Computed values

amorphous SiO2 with 4.1 OH per nm², reaction [C2H3O2]* + MoO2Cl2 → Cl* + [C2H3O2]MoO2Cl at a full inhibitor layer of acetic acid (bound by AcOH + OH* → C2H3O2* + H2O; 3.4 per nm²), less one molecule per cell,, 1.45 nm² cell, gas at 10 Pa / transition-state theory on optB88-vdW//r²SCAN+rVV10 (remark: not checked against measurements; one patch of a glass that a learned potential made; the slab has a lower form; with estimated vibrations) / log10 of the site-normalized net reaction rate in s⁻¹ at 250 °C, with competing channels neglected -6.5 / log10 of the site-normalized net reaction rate in s⁻¹ at 400 °C, with competing channels neglected -5.1 / log10 of the site-normalized net reaction rate in s⁻¹ at 550 °C, with competing channels neglected -4.3
reaction SiCl* → Cl* + Si* on Si/Ti-terminated Ti5Si3(0001) / r²SCAN+rVV10//rev-vdW-DF2 (remark: the same calculation in rev-vdW-DF2 missed its lab check; run without spin, with rev-vdW-DF2's change with spin added; the program warned about an electronic state; the barrier may be too low, as DFT didn't follow the whole path) / E_TS − E_IS, with the adsorbed reactant as initial state 0.08 eV